Computed values

Task: estimate the r2SCAN meta-GGA result for a neutral missing gallium atom (4-fold site) in Sr2Pt4Ga3As [No. 21] (30 atoms per supercell).
Answer: mean outward shift of the defect site's first shell of neighbours 0.054 Å and largest shift of a host atom 0.097 Å

Task: estimate the r2SCAN meta-GGA result for a neutral missing phosphorus atom (site 1 of 2) in Al5P2AsSb2 [No. 8] (30 atoms per supercell).
Answer: mean outward shift of the defect site's first shell of neighbours -0.352 Å and largest shift of a host atom 1.273 Å

Q: What does r2SCAN meta-GGA give for a neutral missing lead atom (site 4 of 6) in Pb3S2Se [No. 8] (36 atoms per supercell)?
A: The mean outward shift of the defect site's first shell of neighbours is 0.098 Å and the largest shift of a host atom is 0.609 Å.

Task: estimate the r2SCAN meta-GGA result for a neutral missing barium atom (site 1 of 2) in Ba3Sc2ZrO9 [No. 164] (30 atoms per supercell).
Answer: mean outward shift of the defect site's first shell of neighbours 0.054 Å and largest shift of a host atom 0.119 Å

Q: What does r2SCAN meta-GGA give for a neutral missing arsenic atom in SrBeAsH [No. 156] (36 atoms per supercell)?
A: The mean outward shift of the defect site's first shell of neighbours is 0.134 Å and the largest shift of a host atom is 0.149 Å.

Q: What does r2SCAN meta-GGA give for a neutral missing cadmium atom (site 3 of 4) in Cd4ZnS4Se [No. 8] (30 atoms per supercell)?
A: The mean outward shift of the defect site's first shell of neighbours is -0.112 Å and the largest shift of a host atom is 0.129 Å.

Task: estimate the r2SCAN meta-GGA result for a neutral missing aluminum atom (site 2 of 2) in Ga6Al2NP7 [No. 8] (48 atoms per supercell).
Answer: mean outward shift of the defect site's first shell of neighbours -0.133 Å and largest shift of a host atom 0.198 Å

Q: What does r2SCAN meta-GGA give for a neutral missing nickel atom in ScNiF5 [No. 15] (28 atoms per supercell) (remark: not the ground state)?
A: The mean outward shift of the defect site's first shell of neighbours is 0.075 Å and the largest shift of a host atom is 0.335 Å.

Q: What does r2SCAN meta-GGA give for a neutral Sb vacancy (site 4 of 4) in In3AlSb4 [P3m1] (32-atom cell)?
A: The mean outward shift of the defect site's first shell of neighbours is -0.195 Å and the largest shift of a host atom is 0.366 Å.

Task: estimate the r2SCAN meta-GGA result for a neutral Si-on-Ta antisite (5-fold site) in Ta2VC2Si [I4mm] (30-atom cell).
Answer: mean outward shift of the defect site's first shell of neighbours -0.110 Å and largest shift of a host atom 0.171 Å

Q: What does r2SCAN meta-GGA give for a neutral missing nickel atom (site 1 of 4) in TaFe2Ni9 [No. 123] (48 atoms per supercell)?
A: The mean outward shift of the defect site's first shell of neighbours is -0.026 Å and the largest shift of a host atom is 0.091 Å.

Task: estimate the r2SCAN meta-GGA result for a neutral missing carbon atom (site 2 of 3) in Ge7Si2C3 [No. 8] (36 atoms per supercell).
Answer: mean outward shift of the defect site's first shell of neighbours -0.010 Å and largest shift of a host atom 0.162 Å